First-principles data

[PBEsol] RuCo in P3m1: lattice constant a = 2.614 Å, lattice constant c = 32.18 Å, density = 11.16 g/cm³, mean distance to the nearest neighbour = 2.497 Å, shortest distance from Ru to another atom = 2.509 Å